1. La-doped wurtzite GaN with La on 16.7% of cation sites, (0001) film, εxx = εyy = 0%, single SQS cell (Ga₄₀La₈N₄₈): r²SCAN+rVV10 ρ 6.244 g/cm³, effective polar-mode frequency perpendicular to the c-axis 458 cm-1, effective polar phonon frequency (∥ c) 427 cm-1
2. HfO₂:Al (12.5 cat%) in the monoclinic P21/c phase with compensating V_O on 3.12% of sites, +2% biaxial strain relative to the polar phase's (111) plane, lowest-energy orientation for this phase, one Hf₂₈Al₄O₆₂ SQS cell: r²SCAN+rVV10 (remark: the monoclinic phase is strongly distorted) ρ 9.025 g/cm³, effective infrared-active mode frequency 283 cm-1
3. solid W(C11H14)(CO)3 (C11H14 has SMILES CC1Cc2ccccc2C1C), molecular crystal, space group P212121, 4 formula units per primitive cell, hypothetical packing copied from the Cr analogue: rev-vdW-DF2 mass density 2.079 g/cm³, shortest cell axis length 7.422 Å, second-shortest cell length 9.882 Å, largest lattice constant 18.038 Å
4. Si1 Ti1 in Pnma, random distribution of silicon vacancies, Si-site fraction 6%, overall site fraction 3.1/100: GGA-PBEsol mass density 4.28 g/cm³, ΔV/V0 vs. the defect-free crystal with equal site count (uncertainty ≥ 0.5 percentage points) -0.9 %
5. solid Al2(NEt2)2(tBu)Cl3, molecular crystal, space group P21/c, 4 formula units per primitive cell, hypothetical packing copied from the Ga analogue: rev-vdW-DF2 mass density 1.296 g/cm³, length of the crystallographic unique axis 11.998 Å
6. solid Ru(C5Me5)2, molecular crystal, space group Cmce, 2 formula units per primitive cell, hypothetical packing copied from the Fe analogue: rev-vdW-DF2 mass density 1.398 g/cm³, shortest cell axis length 10.164 Å, second-shortest cell length 11.521 Å, largest lattice constant 15.078 Å, lowest optical phonon frequency at Γ 21 cm-1
7. solid C2H8OSi (SMILES COC[SiH3]), molecular crystal, space group Pna21, 8 formula units per primitive cell: rev-vdW-DF2 mass density 1.081 g/cm³, shortest cell axis length 4.444 Å, second-shortest cell length 7.214 Å, largest lattice constant 29.209 Å
8. (Mg, Si)-codoped w-AlN with Mg on 16.7% and Si on 16.7% of cation sites, (0001) film, εxx = εyy = -3%, single SQS cell (Al₃₂Mg₈Si₈N₄₈): r²SCAN+rVV10 ρ 3.372 g/cm³, effective polar-mode frequency perpendicular to the c-axis 702 cm-1, effective polar phonon frequency (∥ c) 647 cm-1
9. (Zn, Ge)-codoped w-AlN with Zn on 25% and Ge on 25% of cation sites, fully relaxed, single Al₂₄Zn₁₂Ge₁₂N₄₈ SQS: r²SCAN+rVV10 ρ 4.726 g/cm³, effective polar-mode frequency perpendicular to the c-axis 583 cm-1, effective polar phonon frequency (∥ c) 561 cm-1
10. polar orthorhombic (Pca21) ZrO2 with Mg on 3.12% of the cation sites and Mo on 3.12% of the cation sites, stress-free, one quasi-random Zr30MgMoO64 cell: r²SCAN+rVV10 ρ 5.965 g/cm³, effective infrared-active mode frequency 297 cm-1
11. solid Al(C2H6Se)Cl3 (C2H6Se has SMILES C[Se]C), molecular crystal, space group Pbcm, 4 formula units per primitive cell: rev-vdW-DF2 mass density 1.985 g/cm³, shortest cell axis length 6.184 Å, second-shortest cell length 10.408 Å, largest lattice constant 12.600 Å, lowest optical phonon frequency at Γ 10 cm-1
12. monoclinic (P21/c) HfO2 with La on 6.25% of the cation sites and compensating vacancies on 1.56% of the O sites, clamped to the polar phase's (001) plane at -1% biaxial strain, in its own lowest orientation, one quasi-random Hf30La2O63 cell: r²SCAN+rVV10 ρ 10.090 g/cm³, effective infrared-active mode frequency 341 cm-1